Computed values

amorphous In-Zn-O with In:Zn = 1:2, Zn atom (neighbours O at 1.88, 1.98 and 2.01 Å; H at 1.68 Å; nearest metal Zn at 2.88 Å; 1.68 Å from the defect) at an O vacancy with two H 4.1 and 4.2 Å away (charge 0; as two H on metals; the missing O was bonded to 4 In; the metals nearest to the vacant site are In at 2.3 Å, In at 2.6 Å, In at 2.6 Å, In at 2.8 Å and Zn at 3.0 Å) | r²SCAN ΔSCF (remark: not checked against measurements; a learned potential made the glass) | Zn 2p BE shift vs. mean Zn BE of the defect-free film 0.03 eV